{"compound": "Y3VO6", "space_group": "R-3", "method": "r²SCAN+U", "remark": "the magnetic order is undecided", "net spin moment [μ_B/atom]": 0.20}
{"compound": "Ti₅Mn₄In", "space_group": "No. 123", "method": "r²SCAN", "remark": "the magnetic order is undecided", "net spin moment [μ_B/atom]": 0.21}
{"compound": "Gd₂NiPtO₆", "space_group": "No. 14", "method": "r²SCAN", "remark": "the magnetic order is undecided", "net spin moment [μ_B/atom]": 1.60}
{"compound": "Zr4NiIr", "space_group": "I422", "method": "r²SCAN", "net spin moment [μ_B/atom]": 0.00}